- Ni₂Pd₇ (Fmmm): r²SCAN mass density 11.27 g/cc, average distance from each atom to its closest neighbor 2.632 Å, unit cell dimension a 3.862 Å, unit-cell edge length c 11.64 Å, mean bond length at the Ni site for 12-fold coordination 2.674 Å
- ZrTiAu (Imma): r²SCAN mass density 9.864 g/cc, average distance from each atom to its closest neighbor 2.823 Å, unit cell dimension a 5.263 Å, unit cell dimension b 5.649 Å, unit-cell edge length c 7.611 Å, mean distance between the gold site and the 12 closest atoms 2.951 Å
- LaGdLu₂Co₄Si₄ (Imm2): PBEsol mass density 8.102 g/cc, average distance from each atom to its closest neighbor 2.493 Å, unit cell dimension a 5.473 Å, unit cell dimension b 5.479 Å, unit-cell edge length c 13.59 Å, mean bond length at the La site for 18-fold coordination 3.374 Å
- Ta2NbWSe6 (R3): PBEsol mass density 9.367 g/cc, average distance from each atom to its closest neighbor 2.545 Å, unit cell dimension a 5.995 Å, unit-cell edge length c 19.01 Å, mean distance between the selenium site and the 4 closest atoms 2.568 Å
- V₄FeNi (P4/mmm): r²SCAN (remark: doubtful) mass density 6.905 g/cc, average distance from each atom to its closest neighbor 2.538 Å, unit cell dimension a 2.969 Å, unit-cell edge length c 8.683 Å, mean distance between the vanadium site and the 14 closest atoms 2.721 Å
- Ga4N2PAs (Pmm2): r²SCAN mass density 5.379 g/cc, average distance from each atom to its closest neighbor 2.119 Å, unit cell dimension a 3.561 Å, unit cell dimension b 7.136 Å, unit-cell edge length c 5.015 Å, average distance from the Ga site to the atoms in its nearest-neighbour shell 2.164 Å
- CdZn3Te2Se2 (Pmm2): HSE06 mass density 5.465 g/cc, average distance from each atom to its closest neighbor 2.558 Å, unit cell dimension a 4.249 Å, unit cell dimension b 8.567 Å, unit-cell edge length c 6.025 Å, mean bond length at the Se site for 4-fold coordination 2.550 Å
- BaV₂As₂O₁₁ (R-3m): HSE06 mass density 4.154 g/cc, average distance from each atom to its closest neighbor 1.778 Å, unit cell dimension a 5.265 Å, unit-cell edge length c 28.23 Å, mean distance between the vanadium site and the 6 closest atoms 1.846 Å
- InGaPSb (Cm): r²SCAN mass density 5.161 g/cc, average distance from each atom to its closest neighbor 2.506 Å, unit cell dimension a 14.14 Å, unit cell dimension b 4.236 Å, unit-cell edge length c 7.357 Å, conventional unit-cell parameter β 99.95 °
- MoZn₈ (I4/mmm): r²SCAN mass density 8.126 g/cc, average distance from each atom to its closest neighbor 2.661 Å, unit cell dimension a 8.196 Å, unit-cell edge length c 3.766 Å, mean distance between the zinc site and the 12 closest atoms 2.706 Å
- Al₄PNSb₂ (Amm2): r²SCAN mass density 3.894 g/cc, average distance from each atom to its closest neighbor 2.225 Å, unit cell dimension a 3.827 Å, unit cell dimension b 7.856 Å, unit-cell edge length c 11.25 Å, average distance from the Al site to the atoms in its nearest-neighbour shell 2.247 Å
- InB3N4 (Pm): r²SCAN mass density 4.853 g/cc, average distance from each atom to its closest neighbor 1.561 Å, unit cell dimension a 4.560 Å, unit cell dimension b 2.653 Å, unit-cell edge length c 5.791 Å, conventional unit-cell parameter β 96.86 °
- FrRuCl₆ (R-3): PBEsol (remark: not the ground state; doubtful) mass density 3.970 g/cc
- Mg₃Sc₄Ir (P4/mmm): r²SCAN mass density 4.262 g/cc, average distance from each atom to its closest neighbor 3.009 Å, unit cell dimension a 3.293 Å, unit-cell edge length c 15.99 Å, mean distance between the iridium site and the 8 closest atoms 2.794 Å
- Fe₇Ga (Fm-3m): r²SCAN mass density 7.852 g/cc, average distance from each atom to its closest neighbor 2.582 Å, unit cell dimension a 7.304 Å, mean distance between the iron site and the 12 closest atoms 2.582 Å
- TaMoNiPt (Pmmm): r²SCAN mass density 15.08 g/cc, average distance from each atom to its closest neighbor 2.708 Å, unit cell dimension a 3.802 Å, unit cell dimension b 3.857 Å, unit-cell edge length c 3.985 Å, mean distance between the nickel site and the 12 closest atoms 2.745 Å